Task: estimate the rev-vdW-DF2 result for the dissociation step *MoO(C2H5)Cl2 → *MoOCl2 + *C2H5 on the (110) facet of Mo (remark: the saddle is mainly another motion than the bond's breaking; further bonds break past the saddle).
Answer: Mo-C distance in the transition state (breaking bond) 2.63 Å, magnitude of the transition state's imaginary frequency (rigid slab) 62 cm-1, net Bader charge on the adsorbate in the transition state -2.03 e and zero-point correction to the forward barrier -0.02 eV

Task: estimate the rev-vdW-DF2 result for the reaction MoH2Cp2* → MoH2(Cp)* + (Cp)* on Mo/N-terminated β-Mo2N(001) (remark: it probably has a faster way to split).
Answer: Mo-C distance in the transition state (breaking bond) 3.11 Å, magnitude of the transition state's imaginary frequency (rigid slab) 37 cm-1, net Bader charge on the adsorbate in the transition state -1.02 e and zero-point correction to the forward barrier 0.00 eV

Q: What does rev-vdW-DF2 give for the reaction Mo(cyclo[CCHCHCHCH])(Cp)* → Mo(Cp)* + cyclo[CCHCHCHCH]* on Si-terminated Mo3Si(110)?
A: The Mo-C distance in the transition state (breaking bond) is 3.33 Å, the magnitude of the transition state's imaginary frequency (rigid slab) is 69 cm-1, the net Bader charge on the adsorbate in the transition state is -0.56 e and the zero-point correction to the forward barrier is -0.03 eV.

Task: estimate the rev-vdW-DF2 result for the reaction MoH2Cp2* → MoH2(Cp)* + (Cp)* on Si-terminated hexagonal MoSi2(10-11) (remark: DFT didn't follow the whole path).
Answer: Mo-C distance in the transition state (breaking bond) 3.51 Å, magnitude of the transition state's imaginary frequency (rigid slab) 75 cm-1, net Bader charge on the adsorbate in the transition state -0.10 e and zero-point correction to the forward barrier -0.11 eV